First-principles data

According to r2SCAN, HfZrTa₄Mo₂C₆ in Pm, monoclinic has a shortest distance from Ta to its first shell of neighbours of 2.164 Å and a longest distance from Ta to its first shell of neighbours of 2.206 Å. At the r2SCAN level, Ta₂Nb₂CN₃ in Cm, monoclinic shows a shortest distance from Ta to its first shell of neighbours of 2.198 Å and a longest distance from Ta to its first shell of neighbours of 2.235 Å.